Computed values

Within r²SCAN, a Pd-for-Au substitution (Pd(Au)) (next to 10 Au and 2 Ni) in NiAu₇ [Fm3̄m] (sublattice concentration 1/28) is found to have a substitution energy of -0.3 eV.
Zr3Pt4 [R-3] was studied in SCAN, where its DOS within ~0.4 eV of E_F equals 0.557 states/eV per atom.
A neutral vacancy on the Se sublattice (V(Se)) in K₅CoSeO₂ [P4/mmm] (supercell of 36 atoms) was studied in HSE06, where its theoretical maximum gap around the Fermi energy equals 1.333 eV, its theoretical energy gap between occupied and unoccupied states equals 0.426 eV, its net spin magnetization integrated over the cell equals 8 Bohr magnetons and its maximum atom-resolved spin moment equals 1.868 Bohr magnetons.
Within HSEsol, the (010) surface of Ti3Sn [Cmcm] (10.4 Å film) is found to have a work function of 4.1 eV.
GaP was studied in r²SCAN+D3(BJ), where its theoretical maximum gap around the Fermi energy equals 1.819 eV and its theoretical energy gap between occupied and unoccupied states equals 1.819 eV. When it is measured, the band gap is 2.26 eV (zinc blende, indirect).
Within LDA, a (001)-oriented slab of Rh (thickness ~9 Å, Ni replacing the outermost Rh atoms) is found to have a work function of 5.1 eV.
Within PBEsol, a neutral C interstitial in CaAu2Zn5 [Immm] (24-atom cell) is found to have a maximum change in position of a host atom of 0.467 Å.
Within optB88-vdW, an isolated sheet of NbSnSe₄ [C2/m] (1 layer thick) is found to have a cleaving energy of 0.4 J m⁻².
The (100) surface of Mg3Pb4Se7 [C2/m] (8.3 Å film) was studied in HSE12, where its theoretical direct band gap equals 1.639 eV.
Within LDA, a Pb-for-Cu substitution (Pb(Cu)) in Cu₂InGaS₄ [I4̄2m] (sublattice concentration 1/8) (remark: doubtful: it includes the strain energy of another functional's geometry) is found to have a substitution energy of 2.1 eV.
A neutral vacancy on the O sublattice (V(O)) in PuO [R3̄m] (supercell of 28 atoms) was studied in PBEsol, where its net spin magnetization integrated over the cell equals 0.000 Bohr magnetons and its maximum atom-resolved spin moment equals 4.269 Bohr magnetons.
Within HSE06, a (110)-oriented Pb₄SnS₅ surface [I4/m] (t_film = 13.1 Å) is found to have a surface energy of 0.2 J m⁻².